{"formula": "Cd2Pb4S3Se3", "sg": "C2/m", "case": "(010) face, 18.5 Å thick film", "xc": "HISS+SOC", "computed band gap Eg [eV]": 0.80}
{"formula": "Ga3AgBa2", "sg": "Fmmm", "xc": "r2SCAN+rVV10", "N(E) within ~0.4 eV of EF [states/eV per atom]": 0.644}
{"formula": "Al5Ag3", "sg": "P4/mmm", "xc": "r2SCAN", "V/N [Å3/atom]": 16.4}
{"formula": "AlCo2Zr", "sg": "Fm-3m", "xc": "HSE06", "N(E) within ~0.2 eV of EF [states/eV per atom]": 0.369, "spin polarization near the Fermi level [%]": 32.71, "largest local magnetic moment (spin contribution) [μB]": 1.067}